First-principles data

Task: estimate the ωB97X-D3(BJ) result for gaseous AlHMe2⁺ (doublet, cation of: hydridodimethylaluminium (DMAH)).
Answer: centre-to-ligand Al–H distance 1.558 Å, shortest central atom–ligand distance d(Al–C) 1.919 Å, longest Al–C distance from the central atom to a ligand 2.274 Å, θ_C-Al-C 104 degrees, smallest angle between Al–C and Al–H bonds at the same Al atom 104 degrees and largest C–Al–H bond angle 152 degrees

Task: estimate the ωB97X-D3(BJ) result for gaseous AlH(NCO) (name: hydrido(isocyanato)aluminium).
Answer: R_Al–H 1.595 Å, R_Al–N 1.785 Å and θ_H-Al-N 115 degrees

Q: What does PBE0-D3(BJ) give for gaseous AlH2(iBu)?
A: The r(Al-H) between the central atom and the ligand is 1.590 Å, the r(Al-C) between the central atom and the ligand is 1.962 Å, the IAO charge on the central Al is 0.80 e and the QTAIM charge on the central Al is 2.24 e.

Task: estimate the ωB97X-D3(BJ) result for AlH(CH3)2 + SiH4 → Al(SiH3)(CH3)2 + H2 (silylation, gas phase).
Answer: length of the reacting Al–H bond in the first reactant 1.59 Å, Al–H Mayer bond order in the first reactant (reacting bond) 0.94, Hirshfeld stockholder charge of the first reactant's aluminum atom 0.55 e, d(H–Si) of the reacting bond in the second reactant 1.48 Å and MBO(H–Si) for the reacting bond in the second reactant 0.96